Calculated properties

formula, symmetry, system, functional, result
Tl₂Mg₈Te₉, Pm3̄m, -, r2SCAN+rVV10, shear modulus G 10 GPa; Young's modulus 26 GPa
TlFeO2, P212121, -, r2SCAN+U, shear modulus G 21 GPa; Young's modulus 55 GPa
Bi₅In₂O₁₂, C2/m, -, r²SCAN, net spin moment 0.0 Bohr magnetons per atom
FePd₁₅O₁₆, Fmmm, "gap: HSE06, wavelength: 365, period: 100, width: 30, height: 150", "Meep, on r2SCAN+U", 365 nm extinction ratio as a wire-grid polarizer 20.0 dB; wire-grid transmission for the passed polarisation at 365 nm 65 %
In7SnO12, R-3, -, PBEsol, "phonon-limited resistivity along the most conductive direction at 300 K 10.09 μΩ cm; ratio of the largest to the smallest principal resistivity 1.03; resistivity due to phonon scattering at 77 K, calculated with Ziman's formula 0.30 μΩ cm; phonon-limited TCR at 300 K 0.535 % per K; electron mean free time in the Drude model at 300 K 57.1 fs; DFT-PBEsol intraband plasma frequency 2.89 eV"
Na₁₂HfO₆, R3̄, -, r²SCAN, V/N 19 Å3/atom
Zr3TiO8, P21/c, -, r2SCAN+rVV10, net spin moment 0.0 Bohr magnetons per atom
MgVO₃, R3c, -, r²SCAN, mass per unit volume 4.16 g/cc; energy relative to the most stable decomposition products 52 meV atom⁻¹; cohesion energy 5.74 eV per atom
ErIrBe4, F-43m, temperature: 300, Boltzmann equation in r2SCAN, "lattice thermal conductivity (κxx + κyy + κzz)/3 at 300 K in r2SCAN 4.6 W m-1 K-1; lattice thermal conductivity along the least conductive direction at 300 K (BTE, r2SCAN) 4.63 W m-1 K-1; max-to-min anisotropy ratio of the phonon thermal conductivity at 300 K from r²SCAN BTE calculations 1.00; average phonon linewidth-to-frequency ratio at 300 K from the Boltzmann transport equation with r2SCAN 1.31 %; relative coherence contribution to the lattice thermal conductivity at 300 K (BTE, r2SCAN) 4.10 %"
Ac₄Si₃, I4̄3d, (100) surface, r²SCAN, electron work function 2.0 eV
In₃SnO₆, R3, -, "r2SCAN+rVV10, for the best-conducting or the mean polarisation", ħω at interband Im ε = 1 (best-conducting or mean polarization) 4.92 eV; first plasmon energy Ep (best-conducting or mean polarisation) 1.80 eV
calcium tetrafluoroberyllate, I4₁/a, temperature: 100, HSE06, phonon thermal conductivity along c at 100 K from Boltzmann transport calculations with the HSE06 hybrid functional 10.83 W m-1 K-1
gold monosulfide, I4₁/a, -, r2SCAN+rVV10, shear modulus G 24 GPa; Young's modulus 65 GPa
La₂Cu₂O₅, Pbam, -, r²SCAN, mass per unit volume 7.21 g/cc; energy relative to the most stable decomposition products 13 meV atom⁻¹; cohesion energy 5.71 eV per atom
Sr8Be2GeSi5B4O28, P2, -, r²SCAN, mass per unit volume 4.00 g/cc; energy relative to the most stable decomposition products 37 meV atom⁻¹; cohesion energy 6.24 eV per atom
ZrSnO4, Pmmm, temperature: 300, HSE06, phonon thermal conductivity along c at 300 K from Boltzmann transport calculations with the HSE06 hybrid functional 32.28 W m-1 K-1
ζ-V₄C₃, -, spin-orbit: if heavy, "phonons alone in r2SCAN, at 300 K", "phonon-limited electrical resistivity at 300 K 33.32 μΩ cm; electron mean free path λ at 300 K (r2SCAN, with any SOC correction) 5.0 nm"
Re2SeS3, P-1, temperature: 300, r2SCAN+rVV10, "lattice thermal conductivity along the most conductive direction at 300 K (dispersion-corrected r2SCAN) 58.2 W m-1 K-1; directionally averaged lattice thermal conductivity κl at 300 K for a monoisotopic composition (Peierls–Boltzmann equation, r2SCAN) 36.41 W m-1 K-1; Γ_4ph/Γ_total of heat-carrying phonons at 300 K (r2SCAN, BTE) 1.3 %; Λ50 at 300 K (phonon BTE, r2SCAN) 191.4 nm; lattice thermal conductivity along the a axis at 300 K from the Boltzmann transport equation with r2SCAN 57.15 W m-1 K-1; κ_lat,b (300 K, BTE, r2SCAN) 47.87 W m-1 K-1"
Ag₂Cu₉AuO₆, P3̄m1, temperature: 300, "Boltzmann equation in PET-MAD, on a structure that the potential relaxed and DFT didn't", "proportion of heat-carrying phonon scattering due to 4-phonon interactions at 300 K (Peierls-Boltzmann equation, machine-learning force field) 17.0 %; MLIP-BTE mean free path Λ50 at 50% thermal conductivity accumulation at 300 K 6.9 nm; κ_lat (a axis, 300 K, MLIP-BTE) 2.61 W m-1 K-1; κL along b at 300 K (BTE, MLIP) 2.61 W m-1 K-1; κph ∥ c (300 K, BTE, ML potential) 3.34 W m-1 K-1"
ZnAl₂SnN₄, I4̄2m, -, "HSE06 with spin-orbit coupling where it matters, averaged at 300 K, over all directions", direction-averaged hole mass from HSE06 1.05 mₑ
Cu₄GeO₄, I4₁/a, temperature: 300, HSE06, phonon thermal conductivity along c at 300 K from Boltzmann transport calculations with the HSE06 hybrid functional 0.98 W m-1 K-1
CaY4ReIr2AlH24, R3m, (11-20) surface, r²SCAN, ionization potential 4.4 eV
Ba₈AgP₅, P1, -, r2SCAN+rVV10, shear modulus G 19 GPa; Young's modulus 48 GPa
Co₄Sb₉As₃, R3, -, HSE06, calculated VBM–CBM gap 0.7 eV